We ran DFT-HSE06 on IrLa4Ru in #65 (remark: doubtful: it includes the strain energy of another functional's geometry) and found that its formation enthalpy is -0.51 eV atom⁻¹. When a neutral Ga vacancy (V_{Ga}) (site 6 of 7) in As3Ga7P4 in #8 (periodic cell with 42 atoms) is calculated with MVS (remark: doubtful: the moment doesn't fit the electron count, so bands are partly filled on this k-mesh), the total spin moment per cell is 1.661 μ_B and the highest spin magnetic moment among all atomic sites is 0.234 μ_B. We ran OFR2 on a neutral O interstitial in La2AgSi3 in P-6m2 (24-atom cell, from the pure elements) (remark: doubtful: it includes the strain energy of another functional's geometry) and found that its defect formation enthalpy ΔHf is -3.81 eV. We ran SevenNet-0+D3(BJ) (machine-learned potential) on C2CsN5 in #15 and found that its volume per atom is 17.8 Å3/atom.